DFT results

Task: estimate the r²SCAN+rVV10 on rescaled r²SCAN geometries result for V(Nb) (q = 0) in hexagonal NbSi2 (P6222) (μ_Nb taken from the elemental phase) (remark: not checked against measurements).
Answer: formation energy 4.1 eV

Q: What does r²SCAN+rVV10 give for polar orthorhombic Hf0.5Zr0.5O2 (space group 29) with cation-site Zn at 3.12% and compensating O vacancies on 1.56% of the O sublattice (ε_xx = ε_yy = 0% referred to the polar phase's (001) plane, this phase's own lowest-energy orientation, one SQS realization, Zr16Hf15ZnO63)?
A: The average Bader charge of Zn is 1.37 e, the average Bader charge of Hf is 2.73 e, the average Bader charge of Zr is 2.69 e and the average Bader charge of O is -1.35 e.

Q: What does HSE06 on r²SCAN geometries give for the recoil ejection of GeCl from the surface of 2×1-reconstructed Si0.5Ge0.5(100) with one H on each dimer atom, modified by H-to-Cl replacement at 4.9 per nm² (kick along the outward surface normal applied to GeCl as a unit, 2 Ge-Ge and 1 Ge-Si surface bonds, Ge 2.06 Å beneath the topmost atom, 1.22 nm² supercell, T = 0 K) (remark: not checked against measurements)?
A: The energy required to fully detach neutral GeCl without re-optimisation of either fragment is 5.13 eV.

Q: What does r²SCAN+rVV10 give for Sr/Ta co-doped tetragonal HfO2 (P42/nmc) with 3.12% Sr and 6.25% Ta on the cation sites (relaxed lattice parameters and positions (zero stress), one Hf29Ta2SrO64 SQS, no configurational averaging) (remark: the tetragonal cell is distorted, and is tetragonal only on average)?
A: The average Bader charge of Ta is 3.03 e, the average Bader charge of Hf is 2.74 e, the average Bader charge of Sr is 1.59 e and the average Bader charge of O is -1.36 e.

Q: What does r²SCAN on r²SCAN+rVV10 geometries give for a C atom (in C4H12HfN2; bonded to 3 H and N; C-N 1.44 Å) of the adsorbed product of the step Hf(NMe2)3* → Hf(NMe2)2* + NMe2* (earlier: Hf(NMe2)4 dissociates at its bond to NMe2) on bare (100) face of TiN (at a coverage of 0.86/nm²) (remark: the program warned about the relaxation's electronic state; the product may have lower forms; the hole is probably overscreened in this small cell)?
A: The final-state partial charge on C from Bader analysis, including the charge of the core hole is -0.75 e and the core-hole-induced increase in the adsorbate's Bader electron count (overestimates CT) is 0.70.

Q: What does optB88-vdW on rev-vdW-DF2 geometries give for an ordered monolayer of the alkyne C8H6 (R-C≡CH → RCC* + ½ H2, R = phenyl) on clean Pt(111) (Γ = 5 molecules nm⁻², 2/cell) (remark: not checked against measurements; noisy by about 0.05 eV)?
A: The WF of the uncoated surface is 5.98 eV.

Task: estimate the r2SCAN result for a Ga atom (neighbours O at 1.82, 1.84, 1.89 and 1.91 Å; nearest metal Ga at 2.95 Å) in amorphous In-Ga mixed oxide with a molar In-to-Ga ratio of 1:5 (defect-free, melt-quenched sample 5) (remark: not checked against measurements; a learned potential made the glass).
Answer: initial-state Ga 1s core-level shift (CLS) from the mean Ga binding energy in the defect-free film 0.09 eV

Q: What does DD-PBE0 on HSE06 geometries give for Ir(Si) in 4H-SiC (P63mc) (4H polytype, charge -1, spin 1, on the hexagonal site of Si, about Cs symmetry, nucleus: C with 3 Si at 1.84 Å and 1 Ir at 2.08 Å, 2.08 Å from the atom with the most spin) (remark: the ground state is unsure)?
A: The ¹³C Fermi contact term a is 12.1 MHz, the dipolar ¹³C hyperfine coupling constant T (A∥ = a_iso + 2T) is 5.18 MHz and the atomic spin population (Voronoi partitioning) is 0.150 electrons.